4H-SiC, P in an interstitial position (P_i), polytype 4H, total charge Q = +1 / GGA-PBEsol (remark: from a small supercell, whose images affect the defect strongly) / P–Si distance to the 2nd nearest Si atom 2.37 Å / P–Si stretching force constant for the 2nd nearest Si atom 6.2 eV/Å² / interatomic distance r(P–Si) to the 3rd closest Si atom 2.41 Å / P–Si bond-stretching force constant k (3rd closest Si atom) 5.4 eV/Å²
zinc-blende GeSi (space group F-43m), P on Ge's site, ordered model, charge +1 / r²SCAN / P–Si interatomic distance (4 closest Si neighbours) 2.36 Å / P–Si bond-stretching force constant (4 nearest Si neighbours) 5.4 eV/Å²